Computed values

sinoite (Si2N2O), complex formed by a substitutional P impurity at the Si site and a substitutional Al impurity at the Si site, charge -1, spin 1/2, about C1 symmetry, nucleus: Si with 1 O at 1.62 Å and 3 N at 1.70 to 1.72 Å, 3.03 Å from the atom with the most spin by r2SCAN on HSE06 geometries (remark: this charge is never the stable one; the isotropic part lacks core polarization) -> A_iso(²⁹Si) 7.69 MHz, ²⁹Si dipolar hyperfine coupling T (A∥ = a_iso + 2T) -1.58 MHz
ZrC in Fm-3m, cleavage on the (210) plane, cut between atomic planes 1.05 Å apart, with Zr and C outermost on both sides by r2SCAN -> normal traction Tn at rigid opening δ = 0.15 Å 19.9 GPa, normal traction Tn at rigid opening δ = 0.3 Å 30.8 GPa, normal traction Tn at rigid opening δ = 0.45 Å 35.9 GPa, normal traction Tn at rigid opening δ = 0.6 Å 37.2 GPa, normal traction Tn at rigid opening δ = 0.8 Å 35.5 GPa, normal traction Tn at rigid opening δ = 1.05 Å 30.7 GPa
hydroxylated α-cristobalite SiO2(101) (single silanols, 4.9 OH/nm²), band of the O-H stretch of hydrogen-bonded OH bonded to Si (one mode per cell) at the reacting site before the step O-MoCl4* + H2O → O-MoCl3(OH)* + HCl (earlier: MoCl5 binds at O-H and loses Cl as HCl), cell covering 1.6 square nanometres by PBEsol (remark: not checked against measurements) -> infrared intensity I⊥ (per cell, field perpendicular to the surface plane) 170 km/mol
CO adsorbed on Si/Ti-terminated Ti5Si3(0001) by rev-vdW-DF2 (remark: the program warned about an electronic state) -> ΔZPVE on adsorption 0.06 eV, net atoms-in-molecules (AIM) charge of the adsorbate -1.37 e, adsorbate-induced work function change, one adsorbate per 1.44 nm² 0.15 eV, harmonic ν_max of the adsorbate 1323 cm^-1
amorphous In-Zn-O with In:Zn = 1:1, In atom (with a share of the trapped electrons; neighbours O at 2.19, 2.23, 2.25, 2.36 and 2.62 Å; nearest metal Zn at 2.95 Å; 1.92 Å from the defect) at an O vacancy (charge 0; the missing O was bonded to 1 In and 3 Zn; nearest metals In at 1.9 Å, Zn at 2.0 Å, Zn at 2.3 Å, Zn at 2.4 Å and In at 2.9 Å) by LAK on r2SCAN geometries (remark: such values missed their lab check, which had only other elements; a learned potential made the glass; it may ionize in a larger cell) -> quadrupole coupling constant C_Q of ¹¹⁵In -116 MHz, EFG asymmetry parameter η 0.68
outward transport of oxygen atoms at the PtSi (011) facet terminated by silicon, b < a < c, O adlayer at 5.1 nm⁻² (4/cell), most weakly held adatom, most stable subsurface site (≤ 2.37 Å) to most stable surface site, coadsorbed atoms left on the surface by rev-vdW-DF2 (remark: not checked against measurements; the layer reconstructs the surface, and other reconstructions may be lower; a whole plane shifted sideways, so it may depend on the slab's size; metastable, as a structure with a displaced host atom lies over 1 eV lower; only for the fall into a nearer minimum, so the whole way out may be far slower; rough, as the saddle is mainly a motion of other atoms; the saddle leads to a state with a displaced host atom) -> attempt frequency at 300 °C 6.3e+12 s⁻¹
3C-SiC in F-43m, B on C's site next to a vacancy of C, 3C polytype, charge 0, spin 1/2, about Cs symmetry, nucleus: Si with 3 C at 1.86 to 1.91 Å, 3.19 Å from the atom with the most spin, mean of 2 alike by DD-PBE0 on HSE06 geometries (remark: the isotropic part lacks core polarization) -> A_iso(²⁹Si) -111 MHz, ²⁹Si dipolar hyperfine coupling T (A∥ = a_iso + 2T) -15.8 MHz
SiH3N(CH3)2* scission to SiH2N(CH3)2* + H* on Si-terminated RhSi (011) (MnP structure type, axis convention b < a < c) precovered by 10.1 F nm⁻², 1.58 nm² of surface per periodic cell by RPBE//rev-vdW-DF2 (remark: the layer has a lower arrangement that the search missed; the surface itself rearranges; counts from the reactant's rearranged layer; may include a further rebuilding of the surface; it binds differently on the clean surface) -> transition-state destabilization relative to the clean surface, both energies referenced to the gas (positive = less stable) 0.90 eV